DFT results

fluorinated β-Ga₂O₃(010) slab with terminal F at 2.9 per nm² and bridging F at 8.7 per nm², Cl atom (in Cl3Hf; bonded to Hf, and to Ga of the surface) of reacted HfCl4 (split into Cl3Hf (on F and Ga) and Cl (on Ga)), coverage 0.73 per nm²; r2SCAN on r2SCAN+rVV10 geometries (remark: the surface is metastable, as it has a lower form; other products may be lower); ground-state Bader charge of Cl -0.59 e; Q_Bader of Cl (final state, incl. core-hole charge) 0.08 e; extra electrons in the adsorbate's Bader volumes with the core hole relative to the ground state (overestimate of charge transfer) 0.24